Computed values

ZrTi5Sn2 (Pmm2)
functional: vdW-DF-cx
remark: doubtful: it includes the strain energy of another functional's geometry
E_form: -0.30 eV atom⁻¹

PdAg3 (#59)
functional: r2SCAN meta-GGA
E_form: -0.07 eV atom⁻¹

Bi2SbAs5Te6 (#6)
functional: DFT-LDA
remark: doubtful: it relaxed to a cell whose proportions differ from the given one's by over 8%
E_form: -0.03 eV atom⁻¹

HfSi2 (#180)
functional: DFT-LDA
remark: doubtful: it includes the strain energy of another functional's geometry
E_form: -0.60 eV atom⁻¹

TiCoAl (#107)
functional: DFT-LDA
remark: doubtful: it includes the strain energy of another functional's geometry
E_form: -0.50 eV atom⁻¹

La5Cu4Zn (#123)
functional: PET-OMat-S (machine-learned potential)
E_form: -0.17 eV atom⁻¹

Hf2SnN4 (Cmcm)
functional: PET-OMAD-S (machine-learned potential)
E_form: -1.04 eV atom⁻¹

Ba2Cd2Se3SO16 (#1)
functional: DFT (PBEsol)
E_form: -1.48 eV atom⁻¹

LaFAt2 (#160)
functional: r²SCAN+rVV10+SOC
remark: doubtful: it includes the strain energy of another functional's geometry
E_form: -2.42 eV atom⁻¹

CaCu4As2 (#136)
functional: DFT (PBEsol)
E_form: -0.38 eV atom⁻¹

ordered Mg0.75Hg0.25Se0.5Te0.5 (#38)
functional: DFT-LDA
remark: doubtful: it includes the strain energy of another functional's geometry
E_form: -0.80 eV atom⁻¹

VAlO3 (P21/m)
functional: DFT-LDA
remark: not the ground state; doubtful: it includes the strain energy of another functional's geometry
E_form: -2.76 eV atom⁻¹

MoVS4 (#8), 2D sheet, 1 monolayer
functional: SCAN+rVV10
E_form: -0.95 eV atom⁻¹

Zr4AuGe (P4/mcc)
functional: DFT-LDA
remark: doubtful: it includes the strain energy of another functional's geometry
E_form: -0.57 eV atom⁻¹

TiTa2Nb6 (#12)
functional: PET-MAD-S 1.6 (machine-learned potential)
E_form: 0.00 eV atom⁻¹

SrLaCu2Sb2 (#164)
functional: DFT-LDA
remark: doubtful: it includes the strain energy of another functional's geometry
E_form: -0.75 eV atom⁻¹